| Formula | Symmetry | System | Functional | Remark | E<sub>surf</sub> [J/m2] |
|---|---|---|---|---|---|
| AuCuIn | I4/mmm | (001) surface, 20.4 Å film | r²SCAN+SOC | doubtful: it includes the strain energy of another functional's geometry | 0.8 |